{"formula": "ScF₃ (100) facet at its site of sixfold coordination", "case": "reaction Sc* + 3 F* + 2 Al(CH3)3(g) → Sc vacancy + ScF(CH3)2(g) + 2 AlF(CH3)2(g) at a top Sc atom (originally bonded to 6 F), 1.62 nm² cell", "xc": "ωB97M-V//r2SCAN+rVV10", "remark": "r2SCAN+rVV10 missed its lab check on which materials etch; includes a rearrangement of the surface; the vacancy's form may be peculiar to r2SCAN+rVV10", "overall reaction energy per atom removed [eV]": 5.58}
{"formula": "bulk In2O3", "sg": "Ia-3", "case": "etch reaction 1/2 In2O3(s) + 3 HCl(g) + en(g) → InCl3(en)(g) + 1.5 H2O(g) (en = ethylenediamine)", "xc": "ωB97M-V//r2SCAN+rVV10", "remark": "only r2SCAN+rVV10 has a lab check's verdict; the last uptake includes an O atom's return to its site", "overall reaction energy per atom removed [eV]": -2.01}
{"formula": "adatom on Ru(0001)", "case": "reaction Ru* + 4 CO(g) → Ru(CO)4(g) at the added Ru atom (originally bonded to 3 Ru), 1.57 nm² cell", "xc": "rev-vdW-DF2//r2SCAN+rVV10", "remark": "not checked against measurements; its electronic state is in doubt", "overall reaction energy per atom removed [eV]": -3.71}
{"formula": "HfF4(100)", "case": "reaction Hf* + 4 F* + HCOOH(g) → Hf vacancy + HfF3(HCOO)(g) + HF(g) at a top Hf atom (originally bonded to 6 F), 1.52 nm² cell", "xc": "HSE06-D3(BJ)//r2SCAN+rVV10", "remark": "r2SCAN+rVV10 missed its lab check on which materials etch", "overall reaction energy per atom removed [eV]": 3.43}
{"formula": "amorphous ZrF₄", "case": "reaction Zr* + 4 F* + SiCl4(g) → Zr vacancy + ZrF3Cl(g) + SiFCl3(g) at a top Zr atom (originally bonded to 6 F), 1.39 nm² cell", "xc": "rev-vdW-DF2//r2SCAN+rVV10", "remark": "r2SCAN+rVV10 missed its lab check on which materials etch; one site of one small amorphous model", "overall reaction energy per atom removed [eV]": 2.14}
{"formula": "α-AlF3(01-12) at its fivefold site", "case": "reaction Al* + 3 F* + HI(g) → Al vacancy + AlF2I(g) + HF(g) at a top Al atom (originally bonded to 5 F), 1.92 nm² cell", "xc": "r2SCAN+rVV10", "remark": "this method missed its lab check on which materials etch", "overall reaction energy per atom removed [eV]": 6.01}
{"formula": "solid iridium", "sg": "Fm-3m", "case": "etch reaction Ir(s) + 3 Hhfac(g) → Ir(hfac)3(g) + 1.5 H2(g)", "xc": "RPBE//r2SCAN+rVV10", "remark": "only r2SCAN+rVV10 has a lab check's verdict", "overall reaction energy per atom removed [eV]": 1.59}
{"formula": "fluorinated α-Al2O3(0001), with 15.3 F per nm²", "case": "reaction Al* + 3 F* + CF3COOH(g) → Al vacancy + AlF2(CF3COO)(g) + HF(g) at a top Al atom (originally bonded to 3 O and 3 F), 1.37 nm² cell", "xc": "r2SCAN+rVV10", "remark": "this method missed its lab check on which materials etch", "overall reaction energy per atom removed [eV]": 4.62}
{"formula": "fluorinated β-Ga₂O₃ (010) surface with an F coverage of 11.6 nm⁻²", "case": "reaction Ga* + 3 F* + HI(g) → Ga vacancy + GaF2I(g) + HF(g) at a top Ga atom (originally bonded to 3 F and 2 O), 1.37 nm² cell", "xc": "rev-vdW-DF2//r2SCAN+rVV10", "remark": "r2SCAN+rVV10 missed its lab check on which materials etch; the surface is metastable, as it has a lower form", "overall reaction energy per atom removed [eV]": 3.35}
{"formula": "HfF₄(100)", "case": "reaction Hf* + 4 F* + 2 HNMe2(g) → Hf vacancy + HfF2(NMe2)2(g) + 2 HF(g) at a top Hf atom (originally bonded to 6 F), 1.52 nm² cell", "xc": "rev-vdW-DF2//r2SCAN+rVV10", "remark": "r2SCAN+rVV10 missed its lab check on which materials etch", "overall reaction energy per atom removed [eV]": 4.85}
{"formula": "InF₃(011̄2)", "case": "reaction In* + 3 F* + 2 C2H6(g) → In vacancy + InF(C2H5)2(g) + 2 HF(g) at a top In atom (originally bonded to 6 F), 1.17 nm² cell", "xc": "ωB97M-V//r2SCAN+rVV10", "remark": "r2SCAN+rVV10 missed its lab check on which materials etch", "overall reaction energy per atom removed [eV]": 6.23}
{"formula": "ZnF₂(110)", "case": "reaction Zn* + 2 F* + SiBr4(g) → Zn vacancy + ZnFBr(g) + SiFBr3(g) at a top Zn atom (originally bonded to 5 F), 1.65 nm² cell", "xc": "RPBE//r2SCAN+rVV10", "remark": "r2SCAN+rVV10 missed its lab check on which materials etch", "overall reaction energy per atom removed [eV]": 0.57}